Relaxed structures from a DFT study of these cases:
- an O vacancy with added NH near the interface of amorphous La2O3 on amorphous SiO2
- an O vacancy near the interface of amorphous La2O3 on amorphous SiO2

They can include metastable forms and reference structures, such as a clean host or a free molecule. Learned potentials proposed many of the starting structures, and made any amorphous part.

A periodic cell (HLa36NO123Si35, charge -2), relaxed in r2SCAN:
196
Lattice="11 0 0 0 11 0 0 0 26.0342" pbc="T T T"
Si 1.294 3.881 0.038
La 4.858 10.417 0.065
O 5.623 8.043 0.212
O 0.88 8.196 0.307
La 1.259 0.843 0.463
O 7.347 10.785 0.531
O 9.907 0.398 0.799
La 8.649 2.97 0.795
O 2.665 3.347 0.796
O 0.057 3.244 0.864
La 10.263 6.444 0.94
O 2.955 10.424 1.03
La 2.767 6.998 1.331
O 6.077 3.263 1.533
O 8.743 4.941 2.183
O 5.34 10.501 2.398
La 7.186 8.959 2.47
O 0.849 6.045 2.576
O 9.481 8.283 2.576
O 4.096 5.731 2.749
O 8.546 1.99 2.829
O 1.151 0.806 2.858
La 6.447 5.273 2.87
La 2.715 3.796 3.301
O 2.657 8.246 3.338
La 9.968 10.967 3.296
La 3.083 10.608 3.438
La 6.27 1.522 3.491
O 3.921 1.986 3.832
O 6.37 7.453 4.005
La 9.618 3.853 4.222
La 0.175 7.495 4.261
O 7.807 10.242 4.354
O 6.955 3.957 4.563
O 1.016 3.564 4.902
La 4.004 7.184 4.885
O 10.027 1.59 5.038
O 0.213 9.773 4.999
O 3.699 4.865 5.303
O 9.844 5.827 5.462
La 1.143 1.367 5.816
O 6.192 1.446 5.788
O 2.974 10.502 5.854
O 1.857 7.251 6.109
La 7.446 8.469 6.076
La 5.354 3.628 6.4
La 8.349 1.027 6.5
La 1.737 4.923 6.799
O 5.252 8.17 6.773
La 1.32 9.344 7.075
O 8.822 3.093 7.573
O 7.385 10.229 7.603
O 1.562 2.601 7.7
La 8.967 5.62 7.737
O 9.049 7.963 7.732
La 4.864 10.522 7.669
O 10.565 0.265 7.755
O 6.569 5.045 7.91
O 3.625 4.693 8.189
O 5.233 1.97 8.387
O 0.104 5.112 8.484
O 2.695 10.345 8.569
La 4.816 6.692 8.979
La 10.626 2.654 9.137
La 9.311 9.832 9.164
La 7.117 3.101 9.326
La 3.238 2.615 9.409
O 5.062 9.166 9.696
O 8.759 1.409 10.058
O 8.731 4.692 10.141
La 0.914 5.952 10.546
N 2.95 6.971 10.547
O 0.108 8.661 10.465
O 1.223 3.525 10.659
La 2.617 9.544 10.725
O 6.091 6.57 11.008
O 2.749 1.066 11.143
O 8.496 9.848 11.405
O 4.093 3.838 11.513
O 6.613 2.857 11.637
La 6.267 8.899 11.618
La 7.939 5.379 12.139
La 8.318 1.129 12.26
H 4.051 8.725 12.322
O 5.918 0.111 12.495
Si 5.339 3.42 12.463
La 2.037 2.553 12.59
La 4.075 6.326 12.578
O 10.559 6.31 12.7
La 10.216 8.806 12.653
O 10.901 1.561 12.848
O 1.494 9.642 12.984
O 1.846 5.121 13.158
O 8.79 3.422 13.297
O 5.827 4.723 13.266
O 8.165 7.624 13.358
O 4.695 2.277 13.481
Si 5.054 0.695 13.699
Si 0.517 5.698 13.858
O 5.665 7.698 13.892
O 3.607 0.035 14.045
O 9.634 10.711 14.078
Si 10.689 0.894 14.311
Si 2.196 10.252 14.277
Si 7.098 7.779 14.572
Si 9.456 3.546 14.74
O 10.715 4.597 14.755
O 1.165 0.396 14.904
O 0.943 6.939 14.896
O 6.076 0.635 14.98
O 10.041 2.103 15.261
O 2.523 9.024 15.313
O 7.302 9.233 15.311
O 3.498 6.442 15.408
O 8.284 4.127 15.746
O 7.439 6.662 15.737
Si 2.232 7.49 15.698
Si 6.686 10.541 15.99
O 5.646 4.833 16.22
Si 7.248 5.2 16.375
Si 4.224 5.502 16.561
O 7.837 0.268 16.872
O 3.105 4.377 16.948
O 5.431 10.131 16.939
O 2.077 7.489 17.323
O 0.983 2.897 17.724
O 4.442 6.488 17.839
O 7.599 5.199 17.984
Si 8.306 1.155 18.115
Si 2.394 3.56 18.145
O 9.915 1.341 18.156
O 7.589 2.605 18.171
Si 3.292 7.489 18.403
Si 5.184 9.885 18.497
O 3.431 2.396 18.572
O 3.903 8.941 18.681
Si 10.771 2.576 18.757
O 9.776 3.856 18.902
Si 8.149 3.963 18.869
O 6.549 9.216 19.101
O 4.861 0.278 19.265
O 1.966 4.507 19.4
O 7.887 0.447 19.503
Si 3.767 1.348 19.754
O 2.763 6.94 19.802
Si 7.607 9.977 20.064
O 2.427 0.567 20.222
O 0.373 2.199 20.226
O 9.04 9.24 20.246
O 7.628 4.051 20.398
Si 2.481 5.539 20.528
O 4.37 2.223 20.978
Si 1.111 1.02 21.07
O 3.843 4.883 21.094
O 0.289 8.202 21.195
O 0.06 10.805 21.169
Si 10.246 9.426 21.334
O 6.812 10.155 21.446
O 1.451 5.922 21.729
Si 4.376 3.575 21.864
Si 7.443 3.797 21.977
Si 1.297 7.476 22.241
O 2.812 8.104 22.207
O 5.867 3.88 22.356
O 1.653 1.538 22.499
O 7.972 2.329 22.454
O 8.165 4.963 22.805
O 9.513 9.423 22.762
Si 6.25 10.109 22.922
O 4.692 9.713 23.069
O 3.47 3.357 23.185
Si 3.825 8.377 23.421
O 6.309 0.573 23.602
O 4.89 7.214 23.726
O 0.776 7.752 23.737
Si 2.44 2.197 23.765
O 7.123 9.05 23.769
Si 7.524 1.645 23.873
Si 8.707 8.699 23.939
O 8.923 7.122 23.956
Si 8.273 5.658 24.265
O 8.756 0.809 24.531
O 1.311 2.975 24.645
O 0.921 10.33 24.688
O 3.355 1.337 24.773
O 2.993 8.644 24.796
O 6.982 2.728 24.899
O 6.805 5.924 24.937
Si 1.286 8.818 24.928
Si 5.454 6.796 25.224
O 9.173 4.91 25.32
O 9.153 9.277 25.375
La 4.831 3.471 25.741
O 4.417 5.739 25.844
O 1.279 5.456 25.891
Si 8.788 10.806 25.862

A periodic cell (HLa36NO123Si35, charge -2), relaxed in r2SCAN:
196
Lattice="11 0 0 0 11 0 0 0 26.0342" pbc="T T T"
Si 1.343 3.88 0.078
La 4.887 10.429 0.074
O 5.67 8.072 0.249
O 0.929 8.177 0.291
La 1.309 0.84 0.463
O 7.383 10.805 0.543
O 9.945 0.413 0.8
La 8.69 2.975 0.788
O 2.709 3.332 0.839
O 0.095 3.26 0.9
La 10.301 6.443 0.928
O 2.993 10.422 1.068
La 2.792 7.03 1.394
O 6.098 3.269 1.518
O 8.774 4.957 2.192
O 5.366 10.546 2.417
O 9.498 8.261 2.545
La 7.225 8.971 2.488
O 0.891 6.103 2.589
O 8.58 2.021 2.837
La 6.454 5.315 2.799
O 1.241 0.864 2.877
O 4.091 5.711 2.884
La 10.028 0.013 3.3
La 2.703 3.805 3.356
O 2.734 8.286 3.389
La 6.329 1.526 3.452
La 3.11 10.63 3.496
O 4.008 2.099 3.995
O 6.386 7.463 4.018
La 9.596 3.882 4.258
La 0.168 7.54 4.26
O 7.872 10.25 4.341
O 6.942 4.029 4.532
O 0.969 3.619 4.894
O 0.262 9.791 4.933
O 10.072 1.617 5.033
La 4.006 7.137 4.967
O 3.584 4.87 5.54
O 9.943 5.806 5.598
O 6.314 1.445 5.756
La 1.177 1.461 5.872
O 2.933 10.683 5.961
O 1.809 7.32 6.09
La 7.414 8.531 6.109
La 5.355 3.511 6.257
La 8.454 1.002 6.527
La 1.468 5.073 6.814
O 5.235 8.227 6.786
La 1.298 9.387 7.118
O 8.75 3.106 7.55
O 7.368 10.285 7.633
O 10.595 0.147 7.708
La 4.849 10.547 7.721
O 1.46 2.748 7.761
La 8.805 5.613 7.806
O 8.914 7.944 7.817
O 6.324 4.909 8.009
O 5.021 2.026 8.291
O 10.92 5.233 8.593
O 2.771 10.011 8.672
O 2.936 5.291 8.764
La 4.779 6.827 9.142
La 9.322 9.82 9.229
La 10.537 2.847 9.269
La 7.008 2.961 9.291
La 3.149 2.893 9.438
O 5.24 9.201 9.724
O 8.801 1.339 10.032
O 8.614 4.481 10.125
La 1.254 6.085 10.494
O 0.159 8.717 10.537
O 1.151 3.663 10.74
La 2.794 9.757 10.934
O 2.595 1.243 10.999
O 6.275 6.614 11.032
N 3.24 7.298 11.016
O 8.505 9.833 11.48
O 6.473 2.445 11.578
O 4.118 3.821 11.551
La 6.347 8.869 11.666
La 8.038 5.409 12.117
La 8.432 1.143 12.258
Si 5.352 3.234 12.44
O 4.89 10.629 12.388
La 1.955 2.603 12.632
O 10.624 6.287 12.575
La 10.334 8.788 12.722
La 4.18 6.184 12.842
O 10.821 1.616 12.908
O 1.897 5.09 13.119
O 1.52 9.911 13.118
O 5.991 4.507 13.187
O 8.703 3.407 13.259
O 4.613 2.13 13.445
O 8.236 7.595 13.439
Si 4.785 0.513 13.705
Si 0.543 5.679 13.782
O 5.715 7.814 13.873
H 2.926 7.846 14.041
O 9.596 10.72 14.08
Si 10.586 0.943 14.383
O 3.475 0.131 14.565
O 6.187 0.366 14.576
O 10.726 4.508 14.583
Si 7.137 7.784 14.619
Si 2.023 10.377 14.575
Si 9.402 3.562 14.691
O 0.892 6.86 14.86
O 1.012 0.581 15.079
O 9.864 2.119 15.285
O 3.603 6.207 15.367
Si 2.325 7.516 15.412
O 7.397 9.174 15.441
O 2.043 9.172 15.635
O 8.32 4.203 15.725
O 7.307 6.637 15.765
Si 6.734 10.558 15.883
O 5.687 4.649 16.248
Si 7.228 5.171 16.406
Si 4.252 5.338 16.569
O 7.823 0.438 16.698
O 3.151 4.199 16.946
O 5.473 10.309 16.877
O 2.229 7.295 17.105
O 0.955 2.869 17.716
O 4.514 6.312 17.851
Si 8.283 1.183 18.04
O 7.631 5.213 18
O 9.89 1.336 18.147
Si 2.392 3.466 18.147
O 7.579 2.632 18.182
Si 3.341 7.38 18.245
Si 5.199 9.861 18.398
O 3.972 8.845 18.456
O 3.365 2.256 18.591
Si 10.762 2.553 18.762
O 9.78 3.838 18.944
Si 8.159 3.975 18.89
O 6.561 9.171 19.003
O 4.827 0.168 19.296
O 7.835 0.393 19.373
O 2.005 4.448 19.39
O 2.777 6.927 19.689
Si 3.753 1.256 19.786
Si 7.606 9.933 19.98
O 0.393 2.165 20.215
O 9.057 9.234 20.203
O 2.433 0.485 20.32
O 7.626 4.077 20.416
Si 2.523 5.541 20.456
O 4.373 2.192 20.967
Si 1.102 1 21.098
O 3.877 4.881 21.062
O 0.333 8.218 21.17
O 0.023 10.814 21.199
Si 10.251 9.409 21.306
O 6.835 10.097 21.385
O 1.497 5.933 21.668
Si 4.377 3.559 21.832
Si 7.441 3.812 21.987
Si 1.347 7.476 22.199
O 2.877 8.077 22.19
O 5.863 3.844 22.363
O 1.617 1.546 22.532
O 8.014 2.36 22.464
O 9.524 9.367 22.738
O 8.13 4.995 22.824
Si 6.297 10.083 22.873
O 4.742 9.687 23.053
O 3.463 3.359 23.157
Si 3.869 8.361 23.418
O 6.37 0.551 23.542
O 0.832 7.751 23.705
O 7.153 9.029 23.75
Si 2.449 2.204 23.764
O 4.915 7.191 23.782
Si 7.554 1.641 23.859
Si 8.733 8.688 23.944
O 8.962 7.113 24.027
Si 8.289 5.653 24.292
O 8.792 0.826 24.535
O 1.349 2.982 24.683
O 0.952 10.323 24.702
O 3.38 1.345 24.768
O 3.034 8.66 24.786
O 6.984 2.698 24.902
Si 1.328 8.808 24.91
O 6.839 5.926 25.006
O 9.203 4.877 25.317
Si 5.49 6.809 25.282
O 9.181 9.297 25.366
La 4.851 3.478 25.72
O 1.345 5.455 25.931
Si 8.822 10.82 25.862
O 4.481 5.76 25.964

A periodic cell (HLa36NO123Si35, charge +3, net moment 1 μB), relaxed in r2SCAN:
196
Lattice="11 0 0 0 11 0 0 0 26.0342" pbc="T T T"
O 1.298 5.44 0.222
Si 1.361 3.827 0.276
O 5.683 8.054 0.257
O 0.961 8.19 0.289
La 1.384 0.748 0.467
O 7.433 10.847 0.573
La 8.771 2.995 0.679
La 10.176 6.65 0.743
O 10.006 0.418 0.784
O 2.775 3.32 0.947
O 0.148 3.171 1.122
O 3.059 10.284 1.055
La 2.889 7.158 1.315
O 5.984 3.308 1.625
O 8.803 5.046 2.075
O 5.421 10.597 2.344
La 7.226 8.994 2.376
O 0.856 5.981 2.506
O 9.514 8.294 2.475
O 8.692 2.079 2.785
La 6.583 5.307 2.875
O 4.172 5.837 2.894
O 1.359 0.723 2.996
La 10.068 0.033 3.238
La 6.474 1.532 3.322
La 3.051 3.86 3.328
O 2.607 8.264 3.379
La 3.271 10.545 3.442
La 10.022 3.909 3.894
O 6.424 7.535 4.032
La 0.225 7.575 4.172
O 7.885 10.438 4.201
O 4.131 2.083 4.351
O 6.924 3.857 4.553
O 1.256 3.672 4.735
O 10.273 1.707 4.969
La 4.035 7.215 4.969
O 10.905 9.599 5.075
O 10.162 5.695 5.482
O 3.723 4.976 5.6
O 5.882 1.105 5.661
La 1.415 1.534 5.718
O 2.871 10.537 5.876
La 7.417 8.666 6.004
O 1.805 7.381 6.084
La 5.38 3.499 6.263
La 8.581 1.072 6.369
La 1.48 5.129 6.712
O 5.259 8.256 6.827
La 1.215 9.419 7.125
O 7.369 10.459 7.544
O 8.658 3.045 7.562
La 8.788 5.564 7.646
La 4.789 10.613 7.595
O 10.47 0.28 7.682
O 1.584 2.81 7.662
O 8.712 7.893 7.739
O 6.281 4.986 8.016
O 5.034 2.073 8.288
O 10.899 5.187 8.485
O 2.687 10.29 8.624
O 2.896 5.512 8.9
La 4.919 6.797 8.985
La 10.591 2.716 9.115
La 9.18 9.822 9.157
La 7.048 2.945 9.33
La 3.188 3.051 9.407
O 5.018 9.105 9.802
O 8.883 1.385 10.066
O 8.569 4.596 10.081
La 0.979 6.062 10.355
O 10.925 8.511 10.367
O 1.091 3.697 10.69
La 2.889 10.117 10.845
O 2.642 1.363 10.945
O 6.055 6.578 11.133
N 3.013 7.452 11.386
O 8.406 9.833 11.379
O 6.487 2.342 11.582
O 4.183 3.838 11.567
La 6.297 8.854 11.729
La 8.081 5.378 12.119
H 2.451 7.899 12.139
La 8.494 1.141 12.277
Si 5.388 3.15 12.435
O 4.841 10.63 12.383
La 1.931 2.704 12.634
O 10.633 6.27 12.624
La 10.236 8.771 12.598
O 0.054 1.406 12.985
La 4.365 6.005 12.957
O 1.572 9.661 12.999
O 1.964 5.159 13.116
O 8.87 3.38 13.205
O 6.079 4.4 13.196
O 8.166 7.653 13.332
O 4.582 2.119 13.44
Si 4.729 0.504 13.72
Si 0.577 5.654 13.802
O 5.69 7.707 13.923
O 9.497 10.668 13.975
O 3.317 0.185 14.447
Si 10.616 0.742 14.419
Si 2.059 10.147 14.46
O 6.097 0.312 14.6
O 10.841 4.426 14.585
Si 7.157 7.767 14.616
Si 9.495 3.479 14.689
O 0.937 6.826 14.906
O 0.864 0.008 15.179
O 9.967 2.017 15.245
O 2.559 8.839 15.291
O 3.515 6.29 15.425
O 7.351 9.152 15.435
O 8.35 4.109 15.666
O 7.488 6.572 15.655
Si 2.233 7.331 15.74
Si 6.707 10.544 15.916
O 5.686 4.778 16.147
Si 7.292 5.136 16.351
O 7.836 0.441 16.646
Si 4.264 5.378 16.622
O 5.474 10.315 16.935
O 3.175 4.236 16.977
O 2.094 7.318 17.348
O 0.968 2.894 17.739
O 7.629 5.181 17.944
O 4.492 6.395 17.854
Si 8.288 1.178 18.011
O 9.895 1.35 18.126
O 7.569 2.622 18.149
Si 2.391 3.503 18.196
Si 3.345 7.424 18.397
O 3.917 8.909 18.484
Si 5.182 9.895 18.465
O 3.375 2.329 18.694
Si 10.755 2.564 18.773
O 9.758 3.839 18.947
Si 8.139 3.958 18.88
O 6.512 9.163 19.081
O 4.803 0.201 19.346
O 7.821 0.374 19.322
O 1.982 4.54 19.38
O 2.879 6.943 19.84
Si 3.739 1.284 19.868
Si 7.605 9.944 19.995
O 0.376 2.192 20.234
O 9.057 9.256 20.224
O 2.413 0.529 20.406
O 7.566 4.069 20.394
Si 2.513 5.535 20.527
O 4.377 2.164 21.082
O 3.836 4.83 21.127
Si 1.069 1.05 21.157
O 0.349 8.258 21.183
Si 10.251 9.436 21.322
O 10.998 10.858 21.279
O 6.868 10.175 21.417
O 1.472 5.94 21.715
Si 4.372 3.543 21.914
Si 7.418 3.832 21.973
Si 1.339 7.493 22.206
O 2.867 8.098 22.216
O 5.857 3.862 22.436
O 8.002 2.391 22.483
O 1.552 1.643 22.602
O 8.121 5.03 22.793
O 9.528 9.334 22.76
Si 6.3 10.123 22.883
O 4.746 9.716 23.091
O 3.476 3.374 23.271
Si 3.895 8.361 23.405
O 6.357 0.577 23.605
O 0.828 7.735 23.732
Si 2.407 2.25 23.834
O 4.97 7.21 23.76
O 7.145 9.078 23.792
Si 7.558 1.665 23.866
Si 8.716 8.703 23.96
O 8.917 7.125 24.147
Si 8.268 5.634 24.273
O 8.809 0.859 24.547
O 0.995 10.325 24.708
O 3.322 1.349 24.838
O 1.35 3.041 24.829
O 3.062 8.622 24.797
Si 1.361 8.804 24.886
O 7.009 2.706 24.953
O 6.82 5.848 25.04
O 9.242 4.87 25.269
Si 5.5 6.801 25.261
O 9.194 9.303 25.391
La 4.881 3.525 25.668
O 4.424 5.79 25.916
Si 8.86 10.842 25.855
La 4.921 10.447 25.987

A periodic cell (HLa36NO123Si35, charge +4), relaxed in r2SCAN:
196
Lattice="11 0 0 0 11 0 0 0 26.0342" pbc="T T T"
Si 1.309 3.861 0.002
O 0.716 8.182 0.181
La 1.307 0.719 0.331
O 5.789 8.191 0.255
O 4.551 5.907 0.383
O 7.37 10.869 0.582
La 8.739 2.885 0.666
O 2.685 3.319 0.735
La 10.276 6.27 0.658
O 9.927 0.447 0.759
O 0.036 3.443 0.924
O 2.962 10.155 0.996
La 2.603 7.279 1.175
O 5.501 3.356 1.864
O 8.693 5.018 2.071
O 0.794 6.212 2.416
La 7.236 9.066 2.406
O 5.344 10.629 2.389
O 1.271 0.889 2.715
O 8.529 2.08 2.788
O 9.53 8.626 2.893
La 6.524 5.312 2.996
La 3.053 3.657 3.105
La 10.071 0.07 3.223
O 2.762 8.116 3.308
La 3.081 10.518 3.332
La 6.337 1.494 3.429
La 9.864 3.988 3.947
O 6.381 7.592 3.992
La 0.307 7.612 4.14
O 3.7 1.887 4.294
O 4.434 5.138 4.429
O 7.838 10.499 4.354
O 1.332 3.73 4.661
O 7.365 4.175 4.711
O 10.277 1.796 4.928
O 0.676 10.027 4.89
La 4.154 7.523 5.117
La 1.46 1.592 5.513
O 10.295 5.767 5.487
O 3.571 9.948 5.685
O 6.278 1.566 5.777
La 7.602 8.623 6.013
La 5.526 3.796 6.239
O 1.967 7.402 6.155
La 8.565 1.169 6.33
La 1.611 5.102 6.617
La 1.552 9.557 6.943
O 5.561 8.088 7.02
La 5.082 10.949 7.202
O 1.651 2.782 7.505
O 7.49 10.44 7.546
O 8.973 3.083 7.646
La 9.061 5.62 7.599
O 9.076 7.994 7.659
O 10.677 0.248 7.786
O 3.757 4.938 7.792
O 6.694 5.021 7.936
O 5.315 2.201 8.275
O 0.197 5.266 8.438
O 3.007 10.875 8.353
La 5.111 6.546 8.838
La 10.806 2.544 9.033
La 9.325 9.897 9.138
La 3.309 2.778 9.198
La 7.294 3.072 9.319
O 8.999 1.391 10.092
O 8.829 4.797 10.161
O 4.33 8.656 10.183
La 0.751 5.96 10.53
La 2.438 10.165 10.53
O 1.188 3.76 10.616
O 3.109 6.742 10.629
O 0.18 8.88 10.563
O 2.388 1.352 10.851
O 6.165 6.567 11.075
N 3.582 7.982 11.226
O 4.172 3.764 11.397
O 8.348 9.814 11.399
O 6.556 2.416 11.54
La 6.196 8.813 11.81
La 8.043 5.391 12.176
La 8.498 1.159 12.269
Si 5.369 3.16 12.337
O 4.689 10.604 12.318
La 1.958 2.743 12.551
La 4.251 6.031 12.726
O 10.51 6.336 12.696
La 10.084 8.832 12.687
H 2.306 8.871 12.85
O 0.157 1.332 13.018
O 1.828 5.202 13.044
O 5.955 4.44 13.13
O 1.709 9.59 13.129
O 8.913 3.357 13.222
O 4.569 2.102 13.326
O 8.07 7.672 13.335
Si 4.708 0.494 13.643
Si 0.505 5.706 13.836
O 5.606 7.686 13.896
O 9.492 10.708 14.029
O 3.355 0.232 14.523
O 6.095 0.265 14.494
Si 10.646 0.758 14.453
Si 7.056 7.732 14.628
Si 9.492 3.488 14.723
O 10.783 4.512 14.665
Si 2.157 10.173 14.653
O 0.942 6.916 14.864
O 0.859 10.942 15.216
O 10.036 2.045 15.267
O 3.485 6.239 15.367
O 2.645 8.828 15.385
O 7.278 9.116 15.435
O 7.407 6.515 15.626
O 8.298 4.062 15.663
Si 2.251 7.295 15.749
Si 6.638 10.528 15.873
O 5.642 4.688 16.124
Si 7.229 5.082 16.348
O 7.746 0.423 16.632
Si 4.215 5.299 16.564
O 5.368 10.302 16.844
O 3.106 4.165 16.884
O 2.061 7.236 17.341
O 0.911 2.812 17.679
O 4.446 6.304 17.809
O 7.574 5.145 17.934
Si 8.209 1.139 18.012
O 9.82 1.299 18.091
O 7.501 2.587 18.148
Si 2.324 3.458 18.125
Si 3.325 7.345 18.381
O 3.885 8.836 18.42
Si 5.12 9.858 18.384
O 3.326 2.321 18.67
Si 10.698 2.509 18.725
O 9.711 3.793 18.897
Si 8.092 3.92 18.868
O 6.472 9.142 18.965
O 4.739 0.16 19.263
O 7.759 0.339 19.331
O 1.888 4.538 19.257
Si 3.665 1.225 19.806
O 2.873 6.88 19.832
Si 7.52 9.887 19.96
O 0.324 2.14 20.183
O 8.965 9.193 20.209
O 2.327 0.438 20.268
O 7.54 4.033 20.388
Si 2.415 5.466 20.46
Si 1.01 0.962 21.067
O 4.283 2.054 21.069
O 3.69 4.699 21.074
O 0.318 8.231 21.102
O 10.905 10.806 21.221
Si 10.182 9.371 21.284
O 6.712 10.056 21.356
O 1.349 5.874 21.621
Si 4.275 3.45 21.876
Si 7.32 3.829 21.961
Si 1.261 7.419 22.137
O 2.821 7.939 22.238
O 5.75 3.834 22.371
O 1.57 1.518 22.493
O 7.884 2.41 22.544
O 9.485 9.225 22.735
O 7.95 5.077 22.771
Si 6.22 9.993 22.853
O 4.683 9.559 23.151
O 3.429 3.288 23.269
Si 3.781 8.238 23.477
O 6.307 0.453 23.571
O 0.685 7.683 23.634
O 7.091 8.931 23.708
Si 2.375 2.116 23.754
Si 7.42 1.618 23.88
O 4.77 7.065 23.997
Si 8.664 8.63 23.953
O 8.862 7.059 24.245
Si 8.147 5.594 24.276
O 8.72 0.887 24.552
O 0.83 10.297 24.589
O 1.242 2.858 24.699
O 3.272 1.216 24.773
O 2.864 8.573 24.79
Si 1.165 8.774 24.776
O 6.798 2.572 25.024
O 6.721 5.796 25.1
O 9.096 4.705 25.186
O 9.09 9.317 25.36
Si 5.493 6.838 25.459
La 4.806 3.636 25.684
O 1.375 5.434 25.782
Si 8.78 10.842 25.833
La 4.881 10.488 25.983

A periodic cell (HLa36NO123Si35, charge +4), relaxed in r2SCAN:
196
Lattice="11 0 0 0 11 0 0 0 26.0342" pbc="T T T"
O 4.738 5.863 0.319
O 0.905 8.119 0.316
O 5.81 8.216 0.263
La 1.375 0.782 0.367
O 7.423 10.957 0.549
La 8.722 2.977 0.725
O 2.835 3.228 0.714
La 10.522 6.165 0.677
O 9.984 0.518 0.8
O 0.213 3.503 0.904
O 3.056 10.341 1.058
La 2.865 7.267 1.376
O 6.115 3.322 1.476
O 8.817 5.024 2.14
La 7.224 9.151 2.357
O 5.41 10.742 2.435
O 1.02 6.162 2.498
La 6.383 5.418 2.622
O 1.382 0.985 2.888
O 8.609 2.116 2.895
O 9.498 8.751 2.889
La 2.448 4.042 3.039
O 4.037 5.741 3.163
La 10.146 0.171 3.28
La 6.411 1.711 3.341
O 2.704 8.429 3.393
La 3.21 10.668 3.397
O 6.397 7.581 3.861
La 0.212 7.637 4.178
La 9.498 4.107 4.255
O 6.864 4.044 4.418
O 7.948 10.426 4.379
O 3.651 2.623 4.49
O 0.988 4.131 4.884
O 10.314 1.872 4.998
La 4.14 7.344 4.965
O 0.268 9.893 5.067
O 9.49 6.229 5.491
La 1.546 1.841 5.574
O 6.316 1.358 5.727
La 7.74 8.402 5.898
O 3.111 10.766 5.988
La 5.303 3.588 6.115
O 1.741 7.512 6.082
La 8.662 1.008 6.358
O 3.99 5.537 6.451
O 5.576 8.258 6.698
La 1.645 5.298 6.903
La 1.403 9.612 6.999
La 5.173 10.732 7.336
O 8.855 3.075 7.545
O 1.742 2.899 7.634
O 7.537 10.389 7.559
O 10.714 0.297 7.845
La 8.829 5.63 7.881
O 8.748 7.913 8.002
O 6.366 4.904 8.056
O 5.089 2.029 8.215
O 0.014 5.269 8.59
La 4.91 6.677 8.634
O 3.418 9.186 8.687
La 10.729 2.573 9.043
O 2.957 5.455 9.132
La 7.14 2.899 9.237
La 9.303 9.874 9.236
La 3.301 3.01 9.387
O 4.643 9.314 9.511
O 8.952 1.357 10.064
O 8.545 4.592 10.138
La 1.096 5.905 10.553
O 0.188 8.948 10.568
O 2.407 1.198 10.693
O 1.166 3.594 10.694
La 2.5 9.929 10.935
O 5.932 6.653 11.058
O 8.318 9.805 11.413
O 6.472 2.332 11.505
O 4.104 3.736 11.589
N 2.904 7.521 11.595
La 6.203 8.8 11.731
La 8.033 5.348 12.146
La 8.498 1.144 12.272
Si 5.371 3.091 12.402
H 2.363 7.803 12.436
O 4.643 10.5 12.374
La 1.965 2.582 12.621
O 10.583 6.257 12.652
La 10.181 8.786 12.715
La 4.276 5.98 12.888
O 0.05 1.435 13.066
O 6.02 4.371 13.149
O 1.844 5.011 13.145
O 1.466 9.733 13.131
O 8.839 3.363 13.214
O 8.078 7.625 13.281
O 4.595 2.017 13.382
Si 4.672 0.404 13.701
Si 0.502 5.615 13.846
O 5.631 7.702 13.877
O 9.488 10.683 14.008
O 3.273 0.213 14.504
O 6.069 0.182 14.526
Si 10.586 0.768 14.492
Si 7.092 7.721 14.59
Si 2.005 10.19 14.582
Si 9.409 3.472 14.725
O 10.697 4.488 14.694
O 0.927 6.838 14.871
O 0.821 0.063 15.299
O 9.892 2.022 15.289
O 3.48 6.309 15.396
O 2.505 8.865 15.371
O 7.36 9.089 15.411
O 7.409 6.505 15.603
O 8.207 4.029 15.658
Si 2.199 7.333 15.753
Si 6.664 10.462 15.886
O 5.595 4.739 16.125
Si 7.193 5.087 16.344
Si 4.187 5.366 16.598
O 7.733 0.391 16.661
O 5.4 10.168 16.845
O 3.067 4.249 16.919
O 2.049 7.277 17.357
O 0.93 2.842 17.697
O 4.437 6.358 17.846
O 7.557 5.126 17.926
Si 8.232 1.114 18.025
O 9.841 1.301 18.072
O 7.508 2.554 18.195
Si 2.34 3.48 18.154
Si 3.298 7.383 18.413
Si 5.16 9.826 18.408
O 3.881 8.863 18.515
O 3.384 2.34 18.612
Si 10.711 2.506 18.721
O 9.718 3.787 18.895
Si 8.098 3.913 18.865
O 6.509 9.108 19
O 4.83 0.189 19.216
O 7.845 0.284 19.347
O 1.933 4.493 19.361
Si 3.752 1.254 19.748
O 2.834 6.893 19.853
Si 7.581 9.841 19.981
O 2.416 0.472 20.223
O 0.343 2.115 20.173
O 9.017 9.133 20.264
O 7.566 4.08 20.387
Si 2.483 5.468 20.518
Si 1.079 0.943 21.019
O 4.39 2.098 20.994
O 3.823 4.756 21.074
O 0.017 10.747 21.15
O 0.353 8.161 21.206
Si 10.253 9.344 21.313
O 6.771 10.027 21.373
O 1.481 5.859 21.744
Si 4.383 3.469 21.838
Si 7.417 3.84 21.961
Si 1.35 7.412 22.236
O 2.891 8.001 22.29
O 5.848 3.822 22.405
O 1.625 1.472 22.463
O 8.015 2.402 22.465
O 8.072 5.07 22.782
O 9.592 9.322 22.79
Si 6.334 9.995 22.885
O 3.505 3.254 23.204
O 4.79 9.597 23.219
Si 3.877 8.273 23.514
O 6.449 0.469 23.566
Si 2.46 2.079 23.697
O 7.202 8.925 23.736
Si 7.583 1.633 23.827
O 0.819 7.679 23.752
O 4.875 7.079 23.962
Si 8.787 8.668 23.992
O 9.046 7.092 24.209
Si 8.309 5.638 24.265
O 8.862 0.899 24.53
O 3.353 1.176 24.713
O 1.355 2.846 24.656
O 0.927 10.263 24.743
O 6.973 2.647 24.912
O 3.016 8.606 24.871
Si 1.31 8.745 24.916
O 6.897 5.902 25.081
O 9.23 4.739 25.2
Si 5.611 6.868 25.414
O 9.164 9.352 25.416
La 4.945 3.627 25.544
O 1.635 5.413 25.792
Si 8.864 10.899 25.846
La 4.912 10.554 25.936
Si 1.495 3.836 25.985
